| Compound | Case | Theory | Remark | Lower limit of log10 of the uptake rate on Cu(111) over that on SiO2 (150 °C) | Lower limit of log10 of the uptake rate on Cu(111) over that on SiO2 (250 °C) | Lower limit of log10 of the uptake rate on Cu(111) over that on SiO2 (350 °C) | Upper limit of log10 of the uptake rate on Cu(111) over that on SiO2 (150 °C) | Upper limit of log10 of the uptake rate on Cu(111) over that on SiO2 (250 °C) | Upper limit of log10 of the uptake rate on Cu(111) over that on SiO2 (350 °C) |
|---|---|---|---|---|---|---|---|---|---|
| bare Cu(111) versus amorphous SiO2 with 4.1 OH per nm² | initial uptake of HfCl4 after the inhibitor acetylacetone (enol) (100 Pa; a layer with a one-molecule gap in each cell wherever it stays), precursor at 10 Pa | transition-state theory on rev-vdW-DF2//r2SCAN+rVV10 (no better than guessing on published processes) | this method missed its lab check on sticking probabilities; first steps on ideal surfaces, not a film's selectivity; one patch of a glass that a learned potential made; the limits are for a further step that takes 1 s or no time; the slab has a lower form; this approach missed its lab check on selectivity; uptake on Cu(111) may be too high | -8.7 | -9.8 | -10.1 | 0.1 | 0.4 | 0.9 |